Crystal, Case, Theory, Remark, Energy relative to the adsorbed state F* [eV]
interstitial F in the subsurface of Si-terminated CoSi2(111), "weakest-bound F at 4.0 atoms/nm² (2/cell), most stable subsurface site at depth ≤ 2.58 Å, others still adsorbed", rev-vdW-DF2, "this method missed its lab check on pure metals; the thin clean slab is slightly more stable with its upper planes slid; metastable, as a structure with a displaced host atom lies lower", 3.48